## a-Si3N4 with 4.3 NH2/nm² and 4.3 NH/nm², (cyclopentadienyl)tris(dimethylamido)hafnium adsorbed on a full inhibitor layer of butanoic acid (bound by nPrCOOH + NH2* → C4H7O2* + NH3; 4.3 per nm²), 1.16 nm² cell
transition-state theory on HSE06-D3(BJ)//r²SCAN+rVV10 results
remark: not checked against measurements; one patch of a glass that a learned potential made; the slab has a lower form; with estimated vibrations
Arrhenius Ea for molecular desorption at 250 °C: 0.74 eV
log10 k_des (k_des in s⁻¹) for desorption of the intact molecule at 150 °C: 10.2
log10 k_des (k_des in s⁻¹) for desorption of the intact molecule at 250 °C: 11.9
log10 k_des (k_des in s⁻¹) for desorption of the intact molecule at 350 °C: 13.1

## bare W(110), MoOCl4 adsorbed on a full inhibitor layer of 3-hexyne (bound by hexyne → C6H9* + ½ H2; 3.4 per nm²), 1.48 nm² cell
transition-state theory on r²SCAN+rVV10 results
remark: not checked against measurements; each molecule is taken to wait as the bound ion; the adsorbed precursor is ionized, so this holds only at about one per cell; with estimated vibrations
Arrhenius Ea for molecular desorption at 400 °C: 1.60 eV
log10 of the prefactor of molecular desorption in s⁻¹ at 400 °C: 16.6
log10 k_des (k_des in s⁻¹) for desorption of the intact molecule at 250 °C: 1.1
log10 k_des (k_des in s⁻¹) for desorption of the intact molecule at 400 °C: 4.6
log10 k_des (k_des in s⁻¹) for desorption of the intact molecule at 550 °C: 6.8

## SiOCH model surface of methylated a-SiO2 (2.8 Si-CH3/nm², 1.4 OH/nm²), H2O adsorbed on a full inhibitor layer of (dimethylamino)trimethylsilane (bound by SiMe3(NMe2) + H* → SiC3H9* + C2H7N; 0.7 per nm²), 1.45 nm² cell
transition-state theory on optB88-vdW//r²SCAN+rVV10 results
remark: r2SCAN+rVV10 missed its lab check on layers' densities and losses; one patch of a glass that a learned potential made; the slab may have a lower form
Arrhenius Ea for molecular desorption at 250 °C: 0.23 eV
log10 k_des (k_des in s⁻¹) for desorption of the intact molecule at 150 °C: 11.6
log10 k_des (k_des in s⁻¹) for desorption of the intact molecule at 250 °C: 12.2
log10 k_des (k_des in s⁻¹) for desorption of the intact molecule at 350 °C: 12.5
log10 k_des (k_des in s⁻¹) for desorption of the intact molecule at 450 °C: 12.8

## unpassivated a-Al2O3 slab without adsorbates, MoCl5 adsorbed, 1.11 nm² cell
transition-state theory on r²SCAN+rVV10 results
remark: one patch of a glass that a learned potential made; the adsorbed molecule has a nearly broken bond
Arrhenius Ea for molecular desorption at 250 °C: 2.75 eV
log10 of the prefactor of molecular desorption in s⁻¹ at 250 °C: 18.0
log10 k_des (k_des in s⁻¹) for desorption of the intact molecule at 150 °C: -14.7
log10 k_des (k_des in s⁻¹) for desorption of the intact molecule at 250 °C: -8.4
log10 k_des (k_des in s⁻¹) for desorption of the intact molecule at 350 °C: -4.2
log10 k_des (k_des in s⁻¹) for desorption of the intact molecule at 450 °C: -1.2

## bare (0001) face of ruthenium, bis(ethylcyclopentadienyl)ruthenium adsorbed on a full inhibitor layer of 2,2,6,6-tetramethyl-3,5-heptanedione (enol) (bound by Hthd → C11H19O2* + ½ H2; 1.9 per nm²), less one molecule per cell,, 1.57 nm² cell
transition-state theory on r²SCAN+rVV10 results
remark: not checked against measurements; the inhibitors move aside, over an unknown barrier; with estimated vibrations
Arrhenius Ea for molecular desorption at 250 °C: 1.55 eV
log10 of the prefactor of molecular desorption in s⁻¹ at 250 °C: 18.5
log10 k_des (k_des in s⁻¹) for desorption of the intact molecule at 150 °C: 0.0
log10 k_des (k_des in s⁻¹) for desorption of the intact molecule at 250 °C: 3.6
log10 k_des (k_des in s⁻¹) for desorption of the intact molecule at 350 °C: 6.0

## amorphous HfO2 with 6.7 OH per nm², tetrakis(dimethylamido)hafnium adsorbed on a full inhibitor layer of pivalic acid (bound by tBuCOOH + OH* → C5H9O2* + H2O; 3.3 per nm²), less one molecule per cell,, 1.19 nm² cell
transition-state theory on r²SCAN+rVV10 results
remark: not checked against measurements; one patch of a glass that a learned potential made; with estimated vibrations
Arrhenius Ea for molecular desorption at 250 °C: 0.93 eV
log10 of the prefactor of molecular desorption in s⁻¹ at 250 °C: 19.1
log10 k_des (k_des in s⁻¹) for desorption of the intact molecule at 150 °C: 7.9
log10 k_des (k_des in s⁻¹) for desorption of the intact molecule at 250 °C: 10.1
log10 k_des (k_des in s⁻¹) for desorption of the intact molecule at 350 °C: 11.5

## bare TiN(100), (1-ethyl-1,4-cyclohexadiene)(ethylbenzene)ruthenium adsorbed on a full inhibitor layer of trimethoxy(propyl)silane (bound by Si(nPr)(OMe)3 → SiC5H13O2* + CH3O*; 1.7 per nm²), less one molecule per cell,, 1.78 nm² cell
transition-state theory on optB88-vdW//r²SCAN+rVV10 results
remark: not checked against measurements; with estimated vibrations
Arrhenius Ea for molecular desorption at 250 °C: 1.23 eV
log10 k_des (k_des in s⁻¹) for desorption of the intact molecule at 150 °C: 4.4
log10 k_des (k_des in s⁻¹) for desorption of the intact molecule at 250 °C: 7.2
log10 k_des (k_des in s⁻¹) for desorption of the intact molecule at 350 °C: 9.1